DFT results

Calculations on hexagonal Cu₅In (P6̄m2) with optPBE-vdW yield an energy of formation of 0.20 eV per atom.